## the reaction Al(C2H5)3* → Al(C2H5)2* + C2H5* on Al-terminated Al3Ti(110) precovered with 10.0 Cl per nm², 1.4 nm² cell
optB88-vdW//rev-vdW-DF2 results
remark: the same calculation in rev-vdW-DF2 missed its lab check on clean surfaces' barriers; the layer has a lower arrangement that the search missed; the surface itself rearranges; may include a further rebuilding of the surface; no saddle was found on the path
highest energy on the proposed pathway, relative to the vapor-phase reactant: -0.40 eV

## H2O2(ads) → 2 OH(ads) on Mo(110) with 10.7 preadsorbed O atoms per nm², 1.12 nm² cell
RPBE//rev-vdW-DF2 results
remark: the layer has a lower arrangement that the search missed; any barrier to entering the layer is left out; no saddle, as the path falls straight to the products
highest energy on the proposed pathway, relative to the vapor-phase reactant: -0.01 eV